DFT results

[r2SCAN meta-GGA] amorphous oxide of In and Zn in the atomic ratio 1:2, In atom (bonded to 5 O; to 6 O without the defect; 2.50 Å from the defect) at an O vacancy holding one H (charge +1; as H on metal; the missing O was bonded to 2 In and 2 Zn; nearest metals Zn at 2.0 Å, In at 2.1 Å, Zn at 2.1 Å, In at 2.5 Å and Zn at 2.9 Å) (remark: such values missed their lab check, which had only other elements; a learned potential made the glass): ¹¹⁵In quadrupolar coupling constant C_Q = 264 MHz, asymmetry ηQ of the quadrupole coupling tensor = 0.45
[r²SCAN with semicore states] amorphous In-Ga-Zn-O (In:Ga:Zn = 3:2:1), In atom (bonded to 5 O at 2.12 to 2.37 Å), defect-free, quenched sample 6 (remark: such values missed their lab check, which had only other elements; a learned potential made the glass; the sign means little, as η is near 1): ¹¹⁵In quadrupolar coupling constant C_Q = -183 MHz
[LAK on r²SCAN geometries] amorphous oxide of In and Ga in the atomic ratio 1:2, In atom (bonded to 5 O and 1 H; to 6 O without the defect; 2.36 Å from the defect) at an O vacancy holding one H (charge -1; as H on metal; the missing O was bonded to 2 In and 1 Ga; nearest metals Ga at 1.6 Å, In at 2.4 Å, In at 2.5 Å, Ga at 3.2 Å and Ga at 3.4 Å) (remark: such values missed their lab check, which had only other elements; a learned potential made the glass; metals trap two of the electrons, and in HSE06 such forms are almost never as stable as charge +1; includes a lasting rearrangement of the glass): ¹¹⁵In quadrupolar coupling constant C_Q = 384 MHz
[LAK on r²SCAN geometries] amorphous In-Ga-Zn-O (In:Ga:Zn = 2:1:3), In atom (bonded to 6 O; 3.20 Å from the defect) at interstitial H (charge +1; as a hydroxyl; nearest metals In at 2.5 Å, In at 2.6 Å, Ga at 2.6 Å, Zn at 2.7 Å and In at 2.7 Å) (remark: such values missed their lab check, which had only other elements; a learned potential made the glass): ¹¹⁵In quadrupolar coupling constant C_Q = -336 MHz
[r2SCAN meta-GGA] amorphous oxide of In and Zn in the atomic ratio 2:1, In atom (bonded to 4 O; 2.80 Å from the defect) at interstitial H (charge +1; as a hydroxyl; nearest metals Zn at 2.4 Å, In at 2.6 Å, In at 2.8 Å, In at 2.8 Å and In at 3.4 Å) (remark: such values missed their lab check, which had only other elements; a learned potential made the glass; includes a lasting rearrangement of the glass): ¹¹⁵In quadrupolar coupling constant C_Q = -291 MHz, asymmetry ηQ of the quadrupole coupling tensor = 0.81
[r2SCAN meta-GGA] amorphous In-Ga-Zn oxide (In:Ga:Zn = 10:1:1), In atom (bonded to 5 O; 2.85 Å from the defect) at interstitial H (charge -1; as H on metal; nearest metals Zn at 1.8 Å, In at 1.9 Å, In at 2.9 Å, In at 3.3 Å and In at 3.4 Å) (remark: such values missed their lab check, which had only other elements; a learned potential made the glass; the structure isn't a minimum in HSE06; usually not the lowest form at this charge): ¹¹⁵In quadrupolar coupling constant C_Q = -171 MHz, asymmetry ηQ of the quadrupole coupling tensor = 0.11
[LAK on r²SCAN geometries] amorphous oxide of In and Ga in the atomic ratio 3:1, In atom (bonded to 6 O at 2.09 to 2.36 Å), defect-free, quenched sample 6 (remark: such values missed their lab check, which had only other elements; a learned potential made the glass): ¹¹⁵In quadrupolar coupling constant C_Q = 168 MHz
[HSE06 on r²SCAN geometries] amorphous In-Ga oxide (In:Ga = 2:1), In atom (bonded to 6 O; to 7 O without the defect; 2.41 Å from the defect) at an O vacancy holding two H (charge +2; as one H on metal and a hydroxyl; the missing O was bonded to 1 In and 2 Ga; nearest metals Ga at 2.0 Å, Ga at 2.1 Å, In at 2.4 Å, In at 3.0 Å and Ga at 3.7 Å) (remark: such values missed their lab check, which had only other elements; a learned potential made the glass): ¹¹⁵In quadrupolar coupling constant C_Q = -114 MHz
[LAK on r²SCAN geometries] amorphous In-Ga-Zn-O (In:Ga:Zn = 5:1:6), In atom (bonded to 5 O; 2.97 Å from the defect) at an O vacancy holding one H (charge -1; as H on metal; the missing O was bonded to 3 In and 1 Ga; nearest metals In at 2.2 Å, In at 2.6 Å, Ga at 2.7 Å, In at 2.8 Å and In at 3.3 Å) (remark: such values missed their lab check, which had only other elements; a learned potential made the glass; it may ionize in a larger cell; metals trap two of the electrons, and in HSE06 such forms are almost never as stable as charge +1): ¹¹⁵In quadrupolar coupling constant C_Q = -222 MHz
[HSE06 on r²SCAN geometries] amorphous oxide of In and Ga in the atomic ratio 1:1, In atom (bonded to 6 O; to 5 O without the defect; 3.90 Å from the defect) at an O vacancy with one H 3.3 Å away (charge -1; as H on metal; the missing O was bonded to 1 In and 2 Ga; the metals nearest to the vacant site are In at 1.5 Å, Ga at 1.7 Å, Ga at 2.7 Å, Ga at 3.5 Å and In at 3.7 Å) (remark: such values missed their lab check, which had only other elements; a learned potential made the glass; metals trap two of the electrons, and in HSE06 such forms are almost never as stable as charge +1): ¹¹⁵In quadrupolar coupling constant C_Q = 254 MHz
[HSE06 on r²SCAN geometries] amorphous In-Ga-Zn-O (In:Ga:Zn = 3:1:1), In atom (bonded to 5 O; to 6 O without the defect; 2.41 Å from the defect) at an O vacancy holding one H (charge +1; as H on metal; the missing O was bonded to 3 In and 1 Zn; nearest metals In at 2.1 Å, In at 2.2 Å, Zn at 2.2 Å, In at 2.4 Å and Ga at 2.9 Å) (remark: such values missed their lab check, which had only other elements; a learned potential made the glass): ¹¹⁵In quadrupolar coupling constant C_Q = -236 MHz
[r²SCAN with semicore states] amorphous In-Zn oxide (In:Zn = 5:1), In atom (bonded to 5 O at 2.07 to 2.20 Å), defect-free, quenched sample 6 (remark: such values missed their lab check, which had only other elements; a learned potential made the glass): ¹¹⁵In quadrupolar coupling constant C_Q = -149 MHz
[LAK on r²SCAN geometries] amorphous In-Ga-Zn-O (In:Ga:Zn = 3:1:2), In atom (neighbours O at 2.02, 2.10, 2.18 and 2.49 Å; H at 1.70 Å; nearest metal In at 3.19 Å; 1.7 Å from the defect) at an O vacancy with one H 2.3 Å away (charge -1; as H on metal; the missing O was bonded to 3 In and 1 Ga; the metals nearest to the vacant site are Ga at 1.8 Å, In at 2.1 Å, In at 2.3 Å, In at 2.7 Å and Zn at 3.0 Å) (remark: such values missed their lab check, which had only other elements; a learned potential made the glass; the structure isn't a minimum in HSE06; it may ionize in a larger cell; metals trap two of the electrons, and in HSE06 such forms are almost never as stable as charge +1; the sign means little, as η is near 1): ¹¹⁵In quadrupolar coupling constant C_Q = -351 MHz, asymmetry ηQ of the quadrupole coupling tensor = 0.95
[r2SCAN meta-GGA] non-crystalline InGaZnO4 formed by cooling at 270 kelvin per picosecond, In atom (bonded to 5 O; 2.60 Å from the defect) at interstitial H (charge +1; as a hydroxyl; nearest metals Zn at 2.6 Å, In at 2.6 Å, In at 2.7 Å, Zn at 2.9 Å and Ga at 3.2 Å) (remark: such values missed their lab check, which had only other elements; a learned potential made the glass; includes a lasting rearrangement of the glass; the sign means little, as η is near 1): ¹¹⁵In quadrupolar coupling constant C_Q = 110 MHz, asymmetry ηQ of the quadrupole coupling tensor = 0.97
[r2SCAN meta-GGA] amorphous In-Ga-Zn oxide (In:Ga:Zn = 2:1:1), In atom (bonded to 5 O; 3.54 Å from the defect) at an O vacancy with one H 2.6 Å away (charge -1; as H on metal; the missing O was bonded to 2 In and 2 Zn; the metals nearest to the vacant site are Zn at 1.6 Å, In at 1.9 Å, In at 2.1 Å, Zn at 2.5 Å and Zn at 3.5 Å) (remark: such values missed their lab check, which had only other elements; a learned potential made the glass; metals trap two of the electrons, and in HSE06 such forms are almost never as stable as charge +1): ¹¹⁵In quadrupolar coupling constant C_Q = -175 MHz, asymmetry ηQ of the quadrupole coupling tensor = 0.70
[HSE06 on r²SCAN geometries] amorphous oxide of In and Zn in the atomic ratio 1:3, In atom (bonded to 5 O; to 6 O without the defect; 3.79 Å from the defect) at an O vacancy (charge 0; the missing O was bonded to 2 In and 2 Zn; nearest metals In at 1.5 Å, In at 2.0 Å, Zn at 2.5 Å, Zn at 2.9 Å and Zn at 3.0 Å) (remark: such values missed their lab check, which had only other elements; a learned potential made the glass; includes a lasting rearrangement of the glass): ¹¹⁵In quadrupolar coupling constant C_Q = 295 MHz
[r2SCAN meta-GGA] amorphous In-Ga-Zn-O (In:Ga:Zn = 5:1:3), In atom (bonded to 5 O; 2.73 Å from the defect) at an O vacancy holding two H (charge +2; as one H on metal and a hydroxyl; the missing O was bonded to 2 In and 2 Zn; nearest metals In at 1.9 Å, Zn at 2.1 Å, Zn at 2.2 Å, In at 2.6 Å and Zn at 3.7 Å) (remark: such values missed their lab check, which had only other elements; a learned potential made the glass): ¹¹⁵In quadrupolar coupling constant C_Q = -182 MHz, asymmetry ηQ of the quadrupole coupling tensor = 0.26